* HfTi3O8 in Cmmm, -3% biaxial strain in the (100) plane: GFN1-xTB (tight binding) volume 9.2 Å^3/atom
* orthorhombic In2AlPAs2 in Imm2: PET-MAD-S 1.6 (machine-learned potential) volume 25.6 Å^3/atom
* monoclinic SnGe2Si in Cm, Cm atomic arrangement with 50% mixed pairs: DFT (PBE) volume 25.8 Å^3/atom
* tetragonal Ca2BiTaO6 in I4/m: PET-OMat-S (machine-learned potential) volume 14.4 Å^3/atom
* monoclinic Pt8GeSi7 in Pm, biaxial ε_∥ = +1.5%, (100) plane: DFT (PBEsol) volume 15.3 Å^3/atom
* cubic FeCoAl2 in Fm-3m: PW91 volume 11.7 Å^3/atom
* orthorhombic HfZrNi2Al2 in Amm2, biaxial ε_∥ = -1%, (001) plane: DFT (PBEsol) volume 15.2 Å^3/atom
* tetragonal Ba2AlTaO6 (barium aluminum tantalate) in P4/mmm: DFT (PBE) volume 13.3 Å^3/atom
* Pb2HfTiO6 in Fm-3m, +0.75% biaxial strain in the (001) plane: r2SCAN meta-GGA volume 13.1 Å^3/atom
* Mg4TeO7 in F-43m, -1.2% biaxial strain in the (001) plane: DFT (PBEsol) volume 13.2 Å^3/atom
* monoclinic CoPS3 (cobalt phosphorus trisulfide) in C2/m: DFT-LDA volume 16.3 Å^3/atom
* monoclinic In3GaN4 in Pm: GFN1-xTB (tight binding) volume 16.1 Å^3/atom